Calculated properties

Compound	Symmetry	System	Functional	Remark	Result
NbSnS₃Se	Pm, no. 6	-	r2SCAN-L	-	DOS within ~0.4 eV of EF 0.372 states/eV per atom
La₂NTe	Cccm, no. 66	neutral tellurium vacancy, 32 atoms/cell	r²SCAN	-	DOS within ~0.4 eV of EF 0.564 states/eV per atom
SrFeGa₄	Pmma, no. 51	germanium-on-gallium substitution (4-fold site), 1 out of 16	r²SCAN	-	DOS within ~0.4 eV of EF 0.396 states/eV per atom; DOS spin polarization near EF -31.23 %; max. atomic spin moment ms 1.959 μB
ErCuSi	P63/mmc	Lu substituting for Er, 1 in 8	PBEsol	doubtful	DOS within ~0.4 eV of EF 1.623 states/eV per atom
PtPdAgGa	P4mm, no. 99	zinc-on-platinum substitution, with 25% zinc	WC	-	DOS within ~0.4 eV of EF 0.328 states/eV per atom
Mg₃PdGa₂Al₃	P31m, no. 157	-	PBEsol+SOC	-	DOS within ~0.4 eV of EF 0.354 states/eV per atom
Ru2B3	P63/mmc	Hf substituting for Ru, 1 in 16	HISS+SOC	-	DOS within ~0.4 eV of EF 0.142 states/eV per atom
Y₄Sn₃	I4̄3d, no. 220	-	HSE06	-	DOS within ~0.4 eV of EF 0.421 states/eV per atom